Simulation summary

Formula; Space group; Case; Functional; Remark; r²SCAN transition state energy for dissociative chemisorption of NH3 [eV]
YNi4Ge; #180; (10-10)-oriented surface; r2SCAN meta-GGA; on the Y3Ni2Ge side of (10−10), N next to Ni and Y, H to Ni, at a higher saddle than the lowest, with the bond at 1.33 Å; -0.42